First-principles data

We ran r2SCAN shifted to the HSE06 gap on Cs₂TlF₅ (C2/m, #12) and found that its static index of refraction (electronic only) is 1.57, its high-frequency relative permittivity is 2.45, its n at 589 nm is 1.58, its Δn(λ → ∞) is 0.019, its Δn at 589 nm is 0.021 and its Abbe number Vd is 50.
When Li₂PbMg₃O₆ (C2/m, #12) is calculated with r2SCAN shifted to the HSE06 gap, the static index of refraction (electronic only) is 1.89, the high-frequency relative permittivity is 3.59, the n at 589 nm is 1.94, the Δn(λ → ∞) is 0.059, the Δn at 589 nm is 0.067 and the Abbe number Vd is 24.
When YZnAsS (R-3m, #166) is calculated with r2SCAN shifted to the HSE06 gap, the static index of refraction (electronic only) is 3.13, the high-frequency relative permittivity is 9.77, the n at 589 nm is 3.65, the Δn(λ → ∞) is 0.165, the Δn at 589 nm is 0.335 and the direct-transition absorption onset at α = 1 × 10⁴ cm⁻¹ is 1.89 eV.
When La3Zn3Ge2SbO14 (P321) is calculated with r2SCAN shifted to the HSE06 gap, the static index of refraction (electronic only) is 1.87, the high-frequency relative permittivity is 3.50, the n at 589 nm is 1.90, the Δn(λ → ∞) is 0.014, the Δn at 589 nm is 0.014 and the Abbe number Vd is 44.
We ran r2SCAN+rVV10 shifted to the HSE06 gap on C3H12BiCl3N6S3 (Cc) and found that its static index of refraction (electronic only) is 1.93, its high-frequency relative permittivity is 3.74, its n at 589 nm is 2.01, its Δn(λ → ∞) is 0.069, its Δn at 589 nm is 0.081 and its Abbe number Vd is 17.
We ran r2SCAN shifted to the HSE06 gap on BaAg₂ZnF₆ (P2₁/c, #14) and found that its static index of refraction (electronic only) is 1.61, its high-frequency relative permittivity is 2.60, its n at 589 nm is 1.63, its Δn(λ → ∞) is 0.015, its Δn at 589 nm is 0.017 and its Abbe number Vd is 54.
When Zr₂OsPdSb₂ (I-42d, #122) is calculated with r2SCAN shifted to the HSE06 gap, the static index of refraction (electronic only) is 3.97, the high-frequency relative permittivity is 15.8, the n at 589 nm is 5.39, the Δn(λ → ∞) is 0.022, the Δn at 589 nm is 0.072 and the direct-transition absorption onset at α = 1 × 10⁴ cm⁻¹ is 1.82 eV.
When RbNiRhCl₆ (P312, #149) is calculated with r2SCAN+U+rVV10 shifted to the HSE06 gap, the static index of refraction (electronic only) is 1.85, the high-frequency relative permittivity is 3.43, the n at 589 nm is 1.91, the Δn(λ → ∞) is 0.059, the Δn at 589 nm is 0.075 and the Abbe number Vd is 20.
When Ba(ClO₃)₂ (barium chlorate) (Fdd2, #43) is calculated with r2SCAN shifted to the HSE06 gap, the static index of refraction (electronic only) is 1.64, the high-frequency relative permittivity is 2.70, the n at 589 nm is 1.66, the Δn(λ → ∞) is 0.083, the Δn at 589 nm is 0.088 and the Abbe number Vd is 56.
When CdCl2-type nickel iodide (R-3m, #166) is calculated with r2SCAN+U+rVV10 shifted to the HSE06 gap, the static index of refraction (electronic only) is 2.39, the high-frequency relative permittivity is 5.69, the n at 589 nm is 2.59, the Δn(λ → ∞) is 0.094, the Δn at 589 nm is 0.117 and the direct-transition absorption onset at α = 1 × 10⁴ cm⁻¹ is 2.73 eV.
When Hf₃TiSe₈ (R-3m, #166) is calculated with r2SCAN+rVV10 shifted to the HSE06 gap, the static index of refraction (electronic only) is 3.35, the high-frequency relative permittivity is 11.2, the n at 589 nm is 4.45, the Δn(λ → ∞) is 0.817, the Δn at 589 nm is 1.455 and the direct-transition absorption onset at α = 1 × 10⁴ cm⁻¹ is 0.78 eV.
We ran r2SCAN shifted to the HSE06 gap on PuP₄O₁₂ (P-1, #2) and found that its static index of refraction (electronic only) is 1.68, its high-frequency relative permittivity is 2.83, its n at 589 nm is 1.71, its Δn(λ → ∞) is 0.062, its Δn at 589 nm is 0.077 and its Abbe number Vd is 28.
We ran r2SCAN+U shifted to the HSE06 gap on Ni₃(AsO₄)₂ (nickel arsenate) (Cmce, #64) and found that its static index of refraction (electronic only) is 1.94, its high-frequency relative permittivity is 3.75, its n at 589 nm is 1.97, its Δn(λ → ∞) is 0.030, its Δn at 589 nm is 0.029 and its Abbe number Vd is 37.
When IrPSe (Pmn2₁, #31) is calculated with r2SCAN shifted to the HSE06 gap, the static index of refraction (electronic only) is 3.63, the high-frequency relative permittivity is 13.2, the n at 589 nm is 4.21, the Δn(λ → ∞) is 0.151, the Δn at 589 nm is 0.376 and the direct-transition absorption onset at α = 1 × 10⁴ cm⁻¹ is 2.22 eV.
When Tl₃BiI₄Br₂ (C2, #5) is calculated with r2SCAN+rVV10 shifted to the HSE06 gap, the static index of refraction (electronic only) is 2.35, the high-frequency relative permittivity is 5.51, the n at 589 nm is 2.55, the Δn(λ → ∞) is 0.066, the Δn at 589 nm is 0.102 and the direct-transition absorption onset at α = 1 × 10⁴ cm⁻¹ is 2.98 eV.
We ran r2SCAN+rVV10 shifted to the HSE06 gap on InSnTe3 (P-31m) and found that its static index of refraction (electronic only) is 3.51, its high-frequency relative permittivity is 12.3, its n at 589 nm is 4.43, its Δn(λ → ∞) is 0.518, its Δn at 589 nm is 1.839 and its direct-transition absorption onset at α = 1 × 10⁴ cm⁻¹ is 1.26 eV.